Calculated properties

r2SCAN+rVV10 predicts that 4L-WS₂ with stacking order AbA-BaB-AcA-CaC (site letters run upward through the stack, cations lowercase and anions uppercase) (remark: not checked against measurements) has a ΔV (electrostatic potential averaged over atomic sites, layer 2 − layer 1, counted from the bottom) of 7.1 mV, a net electron transfer from layer 1 to the overlying layer 2 of -0.09 ×10¹² cm⁻², a ΔV (electrostatic potential averaged over atomic sites, layer 3 − layer 2, counted from the bottom) of -54.4 mV, a net electron transfer from layer 2 to the overlying layer 3 of 1.68 ×10¹² cm⁻², a ΔV (electrostatic potential averaged over atomic sites, layer 4 − layer 3, counted from the bottom) of -7.5 mV and a net electron transfer from layer 3 to the overlying layer 4 of 0.05 ×10¹² cm⁻².